First-principles data

We ran GGA-PBE on neutral P_{i} in cubic Al3InP4 in P-43m (32-atom supercell, referenced to the pure elements) (remark: doubtful: it includes the strain energy of another functional's geometry) and found that its E_f is 3.51 eV.

When neutral V_{Ga} in trigonal Al2GaP2Sb in P3m1 (24-atom supercell, referenced to the pure elements) is calculated with optB88-vdW (remark: doubtful: it includes the strain energy of another functional's geometry), the E_f is 2.82 eV.

We ran GGA-PBEsol on neutral V_{C} in rock-salt CTa in Fm-3m (in the carbon-rich limit, using a cell of 32 atoms) and found that its E_f is 0.67 eV.

We ran PET-OMat-S (machine-learned potential) on neutral V_{Fe} in cubic FeMnPd6 in Fm-3m (32-atom supercell, referenced to the pure elements) and found that its E_f is 1.53 eV.

We ran GGA-PBE on neutral B_{i} in orthorhombic MoNbSi6W in Fmm2 (27-atom supercell, referenced to the pure elements) and found that its E_f is 1.01 eV.

When neutral V_{Hf} (4-fold site) in rhombohedral AuCoHf2Sn2 in R3m (24-atom supercell, referenced to the pure elements) is calculated with GGA-PBE (remark: doubtful: it includes the strain energy of another functional's geometry), the E_f is 3.32 eV.

We ran MACE-MPA-0 (machine-learned potential) on neutral V_{Hf} in hexagonal As2Hf3S3 in P-62m (24-atom supercell, referenced to the pure elements) and found that its E_f is 4.23 eV.

We ran vdW-DF-cx on neutral V_{Zn} (site 1 of 4) in monoclinic CdS5Zn4 in Cm (30-atom supercell, referenced to the pure elements) (remark: doubtful: it includes the strain energy of another functional's geometry) and found that its E_f is 4.03 eV.

We ran PBE+D3(BJ) on neutral Zr_{Sn} in trigonal S2Se2SnZr in P3m1 (24-atom supercell, referenced to the pure elements) and found that its E_f is -2.64 eV.

When neutral V_{Al} (next to 2 Cl and 4 Se) in orthorhombic Al2BrClSe2 in Pmm2 (-1.2% biaxial strain in the (001) plane of the ordered structure, 24-atom supercell, referenced to the pure elements) is calculated with PBE+D3(BJ), the E_f is 3.52 eV.

When neutral V_{Ti} in trigonal HfN3TiZr in P3m1 (24-atom supercell, referenced to the pure elements) is calculated with r²SCAN+SOC (remark: doubtful: it includes the strain energy of another functional's geometry), the E_f is 2.93 eV.

We ran GGA-PBEsol on neutral V_{Hg} (site 8 of 8) in trigonal Hg8S3Se3Te2 in P3m1 (48-atom supercell, referenced to the pure elements) (remark: doubtful: it includes the strain energy of another functional's geometry) and found that its E_f is 1.63 eV.